Calculated properties

r2SCAN+rVV10 gives Pd$_{2}$CuAl$_{4}$ [P4/mmm, No. 123] an energy of formation of -0.59 eV per atom. DFT-r2SCAN predicts that the (110) surface of LaBi [Fm-3m] has an adsorption energy of whole H2 in r2SCAN of -0.18 eV. DFT-r2SCAN predicts that the (2 1 0) Tl$_{4}$Nb$_{4}$O$_{13}$ surface [F-43m, No. 216] has a surface energy of 0.67 J/m². r2SCAN+U predicts that Ba$_{8}$HgNi$_{7}$F$_{32}$ [P1, No. 1] (remark: the magnetic order is undecided) has a net moment of 0.04 μB per atom. DFT-PBEsol gives the (1 0 3) Tl$_{2}$PbBi surface [P4mm, No. 99] a surface energy of 0.35 J/m². DFT-r2SCAN gives the (4 1 1) Y$_{3}$Ag$_{4}$Al$_{4}$ surface [Immm, No. 71] a work function of 3.90 eV. r2SCAN with independent particles and G0W0's gap, at 589 nm predicts that Zn$_{4}$Se$_{3}$S [P-43m, No. 215] (gap: G0W0, wavelength: 589, thickness: 500) has a refractive index at 589 nm, if that lies below the direct gap of 2.49 and a birefringence at 589 nm, if that lies below the direct gap of 0.000. DFT-r2SCAN predicts that Cs$_{2}$SiP$_{2}$ [Ibam, No. 72] has an energy of formation of -0.62 eV per atom.